Computed values

We ran r2SCAN on the (10-10) surface of hexagonal Sc3PtGa2Al3 (P-62m) (5.8-Å-thick slab) and found that its N(E) within ~0.2 eV of EF is 1.117 states/eV per atom. When As incorporated on the S sublattice (next to 3 Mo) in trigonal TaMoSSe3 (P3m1) (1 out of 6) is calculated with HSE06+D3(BJ), the substitution energy E_sub is 1.97 eV. When a neutral Mn vacancy (6-fold site) in CaMn7O12 (Im-3) (40-atom cell) is calculated with r2SCAN (remark: not the ground state), the mean outward NN displacement Δr around the defect is 0.132 Å and the largest displacement magnitude among host-lattice atoms is 0.442 Å. When the (010) surface of monoclinic Cd5SSeTe3 (Cm) (6.7-Å-thick slab) is calculated with TM (remark: doubtful: it includes the strain energy of another functional's geometry), the specific surface energy is 0.34 J m⁻². We ran optB88-vdW on the (001) surface of orthorhombic Sr8MgIn2 (Immm) (16.1-Å-thick slab) and found that its work function φ is 2.96 eV. We ran r2SCAN on monoclinic Mn2Fe4Co (C2) and found that its unit-cell parameter a is 4.659 Å, its b is 17.72 Å, its c lattice constant is 2.549 Å, its density is 7.391 g/cm³, its mean distance to the closest neighbouring atom is 2.517 Å and its average distance d_avg from Co to the 12 nearest atoms is 2.608 Å. We ran r2SCAN on the (10-10) surface of rhombohedral barium bismuthate (5.3-Å-thick slab) and found that its N(E) within ~0.2 eV of EF is 0.432 states/eV per atom. When neutral antisite Y on the In sublattice in tetragonal Y4In2O (I4/mmm) (simulation box of 35 atoms) is calculated with r2SCAN, the mean outward NN displacement Δr around the defect is 0.104 Å and the largest displacement magnitude among host-lattice atoms is 0.397 Å.